Computed values

With ωB97M-V//ωB97X-D3(BJ), we obtain for the gas-phase dissociation Ge(NH2)(dmamp)⁻ (rearranged) → Ge(dmamp)⁻ (rearranged) + NH2 (dmamp: 1-dimethylamino-2-methyl-2-propoxo) (remark: not checked against measurements; the ion is at best metastable; a dipole-bound anion wouldn't show in this basis) a ΔE_diss(0 K) of 3.04 eV.
With RPBE on r2SCAN geometries, we obtain for Ga on Ti's site in amorphous Ti38B25N37 (mean over sites) (remark: not checked against measurements; a learned potential made the glass; some hops end in hardly any well; sites were chosen for an easy hop of the host's atom) a migration barrier into a neighboring Ti vacancy of 0.51 eV and an activation energy offset from titanium self-diffusion by vacancy hopping (migration energy difference minus vacancy binding energy) of -0.74 eV.
With DFT (r2SCAN), we obtain for an interstitial Co in PSG, P/Si = 0.125 (total charge 0, sample mean over the set of cells) (remark: the glass is a bond-switching model) a Bader atomic charge of Co at the migration starting point of 1.28 e, a total magnetisation at the starting point of the migration path of 3 μB, a nearest-neighbor distance of Co in the initial state of migration of 1.87 angstrom and a distortion energy of the amorphous matrix in the initial state of migration of 6.74 eV.
Calculations on an In atom (bonded to 6 O at 2.10 to 2.45 Å) in amorphous In-Ga-Zn oxide (In:Ga:Zn = 3:1:1) (defect-free, quenched sample 6) with HSE06 on r2SCAN geometries (remark: such values missed their lab check, which had only other elements; a learned potential made the glass) yield a QCC C_Q for In-115 of -147 MHz.
Calculations on the Mo-O pair (Mo_{In}–Oᵢ) in bixbyite In₂O₃ (charge 0, spin 1/2, on the In site with 6 O at a mean 2.19 Å, about C1 symmetry, nucleus: In with 6 O at 2.09 to 2.20 Å, 3.89 Å from the atom with the most spin) with r2SCAN on HSE06 geometries yield an e²Qq/h of ¹¹⁵In of 134 MHz and a Voronoi spin population of the atom of 0.004 electrons.
Calculations on an ordered monolayer of the amine C18H39N (R-NH2 → RNH2*, R = octadecyl) on unmodified palladium (111) (surface density 3.81 molecules per nm², 1 in each cell) with rev-vdW-DF2 (remark: this kind of calculation missed its lab check; r2SCAN+rVV10's magnetism here may be an artefact; such changes were mostly too negative) yield a work function change upon coating of -2.75 eV.
Calculations on an O atom (bonded to 1 In, 1 Ga and 1 Zn at 1.82 to 2.08 Å) in a-InGaZnO (In:Ga:Zn = 2:3:1) (quenched sample no. 3, free of defects) with DFT (r2SCAN) (remark: such values missed their lab check; a learned potential made the glass) yield a ¹⁷O C_Q of 4.49 MHz and a ηQ of 0.10.
With DFT (r2SCAN), we obtain for near-interfacial V_O in an amorphous HfO₂/Al₂O₃ bilayer, both layers amorphous (layer: amorphous Al₂O₃, distance from interface 1: 3.0 Å, bonded atoms: 3 Al) (remark: one site in one model; not converged with the cell's size; a lower structure may be missing; the same calculation in HSE06 missed its lab check) a defect effective U parameter centered on charge state +1 of -0.64 eV.
Calculations on the reaction CHOH* → COH* + H* on Al-terminated NiAl(100) with rev-vdW-DF2 (remark: this method missed its lab check) yield an activation energy from the adsorbed reactant of 1.37 eV.
With rev-vdW-DF2//r2SCAN+rVV10, we obtain for Ge(111):Cl with one Cl on every top-layer Ge atom, plus 9.6 adsorbed Cl per nm² (surface unit cell of 1.25 nm²) (remark: a rebuilt layer, which a real surface needn't reach; r2SCAN+rVV10 missed its lab check on level shifts) a change in vacuum level on surface modification, aligned to the potential in the slab interior of 0.45 eV.
Calculations on the sublimation 1/2 Hf2(C7H17N2O)2(OEt)6(s) → HfC13H32N2O4(g) (C7H17N2O has SMILES CN(C)CC([O-])CN(C)C) (hypothetical molecular crystal isostructural with the Ti analogue, space group P1̄, 2 f.u. per primitive cell, ordered approximation to a disordered crystal) with rev-vdW-DF2 (remark: this method missed its lab check on differences between like compounds; this functional's sublimation energies depend on the pseudopotentials) yield an electronic sublimation energy (no vibrational corrections) of 180.5 kJ/mol and a latent heat of sublimation at 298 K, estimated by subtracting 2RT from the static energy of 175.5 kJ/mol.
With HSE06 ΔSCF on r2SCAN geometries, we obtain for a Zn atom (with a share of the trapped electrons; neighbours O at 2.05, 2.14 and 2.26 Å; nearest metal Zn at 2.42 Å; 4.21 Å from the defect) at an O vacancy holding one H (charge -1; as H on metal; the missing O was bonded to 1 Ga and 2 Zn; nearest metals Ga at 1.7 Å, Zn at 2.0 Å, Zn at 2.3 Å, Zn at 2.8 Å and Ga at 3.6 Å) in amorphous Ga-Zn-O with Ga:Zn = 1:1 (remark: not checked against measurements; a learned potential made the glass; it may ionize in a larger cell; metals trap two of the electrons; without the cell's charged background, about 0.2 eV higher per unit of positive charge) a Zn 2p core-level shift (CLS) from the mean Zn binding energy in the pristine film of -0.34 eV.
Calculations on the Be-Be pair (Be_{B}–Be_{B}) in cubic BN (charge 0, atom: N with 2 B at 1.48 Å and 2 Be at 1.65 to 1.67 Å, 1.7 Å from the defect) with DFT (r2SCAN) (remark: the ground state's spin is unsure) yield a ground-state Bader charge of N of -2.08 e.
With DFT (r2SCAN), we obtain for an In atom (bonded to 4 O; to 5 O without the defect; 2.46 Å from the defect) at an O vacancy (charge +2; the missing O was bonded to 2 In and 1 Zn; nearest metals In at 2.3 Å, In at 2.5 Å, Zn at 2.8 Å, Ga at 2.9 Å and Ga at 3.0 Å) in a-InGaZnO (In:Ga:Zn = 2:1:3) (remark: not checked against measurements; a learned potential made the glass; without the cell's charged background, about 0.2 eV higher per unit of positive charge; with the core hole its sign may differ) an initial-state contribution to the In 1s binding energy shift from the average over In atoms in the defect-free film of 0.77 eV and an initial-state indium 1s core-electron binding energy minus that of the same atom without the defect of 0.42 eV.
With DFT (r2SCAN), we obtain for the Cl-N complex (off-center substitutional Cl at the Ru site, interstitial N) in Ru (space group P6₃/mmc) (96-site supercell, pair separation 4.41 Å, 1 common host neighbor, Cl coordinated by 4 Ru and N by 5 Ru) (remark: not checked against measurements; may include binding to the vacancy beside Cl; the interaction reaches far, so further shells and periodic images may matter; may not be converged with the k-mesh) a binding energy (positive for attraction) of 0.109 eV.
With HSE06//r2SCAN+rVV10, we obtain for one aluminum atom adsorbed on a 1T-phase HfS₂ monolayer (remark: the same calculation in r2SCAN+rVV10 missed its lab check on barriers; the program warned about an electronic state; may depend on the cell and k-mesh) an Ed (hopping, easiest direction) of 0.144 eV.
Calculations on OH⁻-mediated Al–Sb bond scission in the AlSb model cluster AlCl₂(H₂O)-SbH₂ in water (with 3 extra water molecules treated explicitly, 1 mol L⁻¹ etchant, via hydrolysis) with ωB97M-V/SMD//B3LYP-D4 (remark: this method missed its lab check; the metal has fewer neighbors than in many solids, so may react far more easily than its film; the metal may hold too few waters; ωB97M-V's barriers on metals are below measured ones) yield a Δ‡G at 25 °C (greatest increase from the reactants or any preceding local minimum) of 21.3 kJ/mol and a per-bond log10 TST rate (rate in s⁻¹) for 1 M etchant at T = 25 °C of 9.1.
Calculations on C_1 on clean RuO₂(110) with r2SCAN+rVV10 (remark: not checked against measurements; the adatom is metastable, as it's lower once it enters or rearranges the surface; the slab's magnetism may be an artefact) yield an Eb of the adatom relative to the free atom (negative = bound) of -5.868 eV.
Calculations on a Zn atom (bonded to 3 O; to 4 O without the defect; 2.22 Å from the defect) at an O vacancy (charge 0; the missing O was bonded to 4 Zn; nearest metals Zn at 1.5 Å, Zn at 1.6 Å, Zn at 1.9 Å, Zn at 2.2 Å and Zn at 3.1 Å) in amorphous Ga-Zn oxide (Ga:Zn = 1:2) with DFT (r2SCAN) (remark: such values missed their lab check; a learned potential made the glass) yield a C_Q (e²qQ/h) of ⁶⁷Zn of 37.0 MHz and a ηQ of 0.69.
With r2SCAN ΔSCF on r2SCAN+rVV10 geometries, we obtain for an O atom (in C9H21O3Ti; bonded to C and Ti) of the adsorbed product of the step Ti(OiPr)4 → Ti(OiPr)3* + OiPr* on bare wurtzite ZnO(10-10) (coverage 0.75 per nm²) (remark: not checked against measurements; the product may have lower forms) an O 1s binding energy shift referenced to the O bonded to C and Ti in gas-phase TTIP of 0.79 eV, an initial-state part of the O 1s shift (relative to O bonded to C and Ti in gaseous Ti(OiPr)4) of 1.99 eV and a final-state (screening) part of the O 1s shift (relative to O bonded to C and Ti in gaseous Ti(OiPr)4) of -1.20 eV.
With ωB97M-V/SMD//B3LYP-D4 with 12 explicit outer waters, we obtain for the aqueous-phase ligand exchange [Au(C₂H₃O₂)(H₂O)₃]²⁺ + C₂H₃O₂⁻ → [Au(C₂H₃O₂)₂(H₂O)₂]⁺ + H₂O (ligand, in any protonation state: acetate) (remark: this method missed its lab check; the method's mean absolute error on like measurements is 2.5 log units) a log K for binding at 25 °C of 6.1 and a ΔrG° at 25 °C of -35.0 kJ/mol.
With binary-encounter-Bethe (BEB) theory on G0W0 levels//ωB97X-D3(BJ), we obtain for gaseous SiCl3(hmds) (name: (bis(trimethylsilyl)amino)trichlorosilane) (remark: not checked against measurements) a total electron impact ionisation cross-section at 10 eV of 0.0309 Å², a total electron impact ionisation cross-section at 12 eV of 0.736 Å², a total electron impact ionisation cross-section at 15 eV of 4.96 Å², a total electron impact ionisation cross-section at 20 eV of 14.9 Å², a total electron impact ionisation cross-section at 30 eV of 28.5 Å² and a total electron impact ionisation cross-section at 50 eV of 38.9 Å².
With r2SCAN+rVV10//rev-vdW-DF2, we obtain for the reaction consuming 5 Mo(C₆H₆)₂(g) and 6 SiH₃Cl(g) and releasing 10 C₆H₆(g), 3 SiCl₂(g) and 9 H₂(g) per Mo₅Si₃(s) formed (remark: this method missed its lab check, putting depositions too far uphill) a reaction energy from total electronic energies of -6.11 eV, a free energy change of the reaction at 200 °C, 1 bar of each gas of -13.60 eV, a free energy change of the reaction at 300 °C, 1 bar of each gas of -15.07 eV and a free energy change of the reaction at 400 °C, 1 bar of each gas of -16.54 eV.
Calculations on the metal atom (of those within 4 Å) whose 1s level changes most at an O vacancy (charge +2) in amorphous In-Ga-O with In:Ga = 1:5 with r2SCAN ΔSCF (remark: not checked against measurements; a learned potential made the glass; some sites include a lasting rearrangement of the glass) yield a 1σ scatter in ΔEB(Ga 2p) over 32 sites where the atom is Ga of 0.46 eV.
With hybrid DFT (HSE06), we obtain for an O atom (bonded to 4 Hf at 2.04 to 2.41 Å; 2.6 Å from the defect's centre; 3.4 Å into the amorphous HfO2 from the interface) at an O vacancy (charge 0; 2.7 Å into the amorphous HfO2 from the interface) in a stack of HfO₂ layer on the (001) surface of silicon (remark: one small model of the interface) an IAO partial charge on O in the ground state of -0.77 e.
With r2SCAN+rVV10, we obtain for the band of the twist of CH2 bonded to C and Si (mixed with the rock of CH3 bonded to C; the lower in wavenumber of 2 such; one mode per cell) at the reacting site after the step O-H* + Si(nPr)Cl3 → O-Si(nPr)Cl2* + HCl on hydroxylated monoclinic HfO2(-111), with 2.3 terminal OH and 2.3 bridging OH per nm² (1.3 nm² cell) (remark: not checked against measurements; the product may have lower forms) a per-cell infrared absorption intensity for light polarized normal to the surface of 0.1 km/mol.
With G0W0@ωB97X-D3(BJ)//ωB97X-D3(BJ), we obtain for gaseous ICN (name: cyanogen iodide) (remark: not checked against measurements) an EB of occupied level 5 (numbered from the HOMO, degenerate levels grouped) of 24.0 eV and an EB of occupied level 6 (numbered from the HOMO, degenerate levels grouped) of 28.7 eV.
Calculations on an O atom (bonded to 2 In and 1 Ga; 2.61 Å from the defect) at interstitial H (charge -1; as H on metal; nearest metals In at 1.8 Å, In at 2.1 Å, In at 2.8 Å, Ga at 3.1 Å and In at 3.2 Å) in a-InGaZnO (In:Ga:Zn = 2:1:1) with HSE06 on r2SCAN geometries (remark: such values missed their lab check; a learned potential made the glass; usually not the lowest form at this charge) yield a ¹⁷O C_Q of 5.20 MHz.
With HSE06-D3(BJ) on r2SCAN+rVV10 geometries, we obtain for a parallel bilayer of CdCl2 on GaSe in AbbA CaB stacking (sites lettered from the bottom, anions in capitals, strained to a common lattice) (remark: not checked against measurements; sensitive to the layer spacing, which this method didn't relax) a ΔE relative to the AbbA BcA configuration of -2.28 meV per unit cell.
Calculations on TS2, oxidation of Ga-N by Br₂ in water, cluster GaCl₂(H₂O)-NH₂ (model of GaN) (3 further explicit waters, etchant at 1 mol/L, multistep oxidation; at this point: Br-Br breaks) with ωB97M-V/SMD//B3LYP-D4 (remark: the vibrations don't confirm a saddle) yield a Wiberg bond index of the Ga–N bond to the leaving group of 0.47, a central Ga atomic charge (IAO) of 1.05 e and an IAO partial charge of the leaving nitrogen atom of -0.70 e.
With LAK on r2SCAN geometries, we obtain for an O atom (bonded to 2 In and 1 Zn; to 2 In and 2 Zn without the defect; 2.97 Å from the defect) at an O vacancy holding two H (charge 0; as two H on metals; the missing O was bonded to 2 In and 2 Zn; nearest metals Zn at 2.0 Å, In at 2.1 Å, Zn at 2.5 Å, In at 2.7 Å and In at 3.4 Å) in amorphous In-Zn-O with In:Zn = 1:1 (remark: such values missed their lab check; a learned potential made the glass; the structure isn't a minimum in HSE06) a ¹⁷O C_Q of -3.72 MHz.
With hybrid DFT (HSE06), we obtain for the Ca-vacancy pair (Ca_{Al}–v_{N}) in AlN (total spin moment of 1 μB in the +1 charge state and 0 μB in the 0 charge state) a (+/0) level relative to the valence band maximum of 1.73 eV and a (+/0) level's depth below the conduction band minimum of 3.87 eV.